Calculated properties

regular hafnium–oxygen bond near the interface of amorphous HfO2 deposited on amorphous SiO2 (model 2), 0.9 Å into the amorphous HfO2 from interface 1, total charge 0, reaction: among the atoms of Hf-O + H2, a step that breaks Hf-O and H-H and forms Hf-O, Hf-H, Hf-O and O-H by hybrid DFT (HSE06) (remark: one path at one site in one model; a more direct path may be much lower; may include a change elsewhere in the stack; not checked against measurements) → forward energy barrier 0.56 eV
V_O near the a-Al2O3/a-SiO2 interface, 0.5 Å into the amorphous SiO2 from interface 1, total charge +2, reaction: H in the O vacancy + H on a nearby anion → the vacancy + H2 by DFT (r2SCAN) (remark: one path at one site in one model; an end point may not be fully relaxed; not checked against measurements) → forward energy barrier 1.48 eV
a Si dangling bond (backed by three Si) near the interface of HfSiO4 on Si(001), 0.6 Å into the Si from interface 1, the upper (001) face of Si against HfSiO4, total charge 0, reaction: Si-H + HCl → Si-Cl + H2 by DFT (r2SCAN) (remark: one path at one site in one model; not checked against measurements) → forward energy barrier 0.41 eV, reverse reaction barrier 1.18 eV, reaction energy (negative = exothermic) -0.77 eV
V_O defect in the interface region of Al2O3 on Ge(001), 6.0 Å into the amorphous Al2O3 from interface 1, the upper (001) face of Ge against Al2O3, total charge +1, reaction: H in the O vacancy → the vacancy + H on a nearby anion by hybrid DFT (HSE06) (remark: one path at one site in one model; a route with other bond changes is lower; an end point may not be fully relaxed; more than one step, with one saddle converged; the path dips below its start; not checked against measurements) → forward energy barrier 2.54 eV
SiO2 on Si0.75Ge0.25(110) with the in-plane lattice parameter of the Si0.75Ge0.25 fixed to that of Si, Si dangling bond (backed by three Si, a centre of the Pb family) near the interface, 0.7 Å into the Si0.75Ge0.25 from interface 2, total charge 0, reaction: Si-H + H2O → Si-OH + H2 by hybrid DFT (HSE06) (remark: one path at one site in one model; the bonds that change differ from those named; the reactants have a lower arrangement; not checked against measurements) → forward energy barrier 1.23 eV
a regular N atom near the interface of Si3N4 on Si(001), 0.1 Å into the Si from interface 1, total charge +1, reaction: H in a bond of the channel → H on the interface's N by hybrid DFT (HSE06) (remark: one path at one site in one model; not checked against measurements) → forward energy barrier 1.12 eV
an O vacancy near the interface of SiO2 on the polar faces of 4H-SiC, 5.6 Å into the amorphous SiO2 from interface 2, the C face, (000-1), of 4H-SiC against SiO2, total charge 0, reaction: Si-Si + H2O → Si-OH + H-Si by DFT (r2SCAN) (remark: one path at one site in one model; an end point may not be fully relaxed; not checked against measurements) → forward energy barrier 1.89 eV, reverse reaction barrier 3.18 eV, reaction energy (negative = exothermic) -1.29 eV
V_O near the a-Hf0.5Zr0.5O2/a-SiO2 interface, 1.9 Å into the amorphous SiO2 from interface 1, total charge 0, reaction: Si-Si + H2 → Si-H + H-Si by r2SCAN+rVV10 (remark: one path at one site in one model; may include a change elsewhere in the stack; not checked against measurements) → forward energy barrier 2.71 eV, reverse reaction barrier 2.05 eV, reaction energy (negative = exothermic) 0.65 eV
an N vacancy near the interface of SiO2 on the polar faces of GaN, 0.7 Å into the GaN from interface 2, the N face, (000-1), of GaN against SiO2, total charge +1, reaction: among the atoms of the N vacancy + H2, a step that breaks Ga-H and Si-H and forms Ga-H and Si-H by DFT (r2SCAN) (remark: one path at one site in one model; a more direct path may be much lower; not checked against measurements) → forward energy barrier 0.93 eV
undercoordinated In with one dangling bond, two bonds to P and one to O near the interface of Al2O3-capped, In-terminated InP(001), 0.4 Å into the InP from interface 2, the lower cation-terminated (001) face of InP against Al2O3, total charge 0, reaction: In-H → H in one of that atom's back bonds by hybrid DFT (HSE06) (remark: one path at one site in one model; the bonds that change differ from those named; not checked against measurements) → forward energy barrier 1.21 eV
non-defective O atom near the interface of amorphous Al2O3 on SnO(001), 6.0 Å into the amorphous Al2O3 from interface 1, total charge +1, reaction: O-H → H on another O, sought towards the channel's middle by r2SCAN+rVV10 (remark: one path at one site in one model; not checked against measurements) → forward energy barrier 0.59 eV
an N vacancy near the interface of pseudomorphic Al0.5Ga0.5N on GaN(0001), 1.0 Å into the Al0.5Ga0.5N from interface 1, the Ga face, (0001), of GaN against Al0.5Ga0.5N, total charge +2, reaction: H in the N vacancy → the vacancy + H on a nearby anion by DFT (r2SCAN) (remark: one path at one site in one model; not checked against measurements) → forward energy barrier 2.31 eV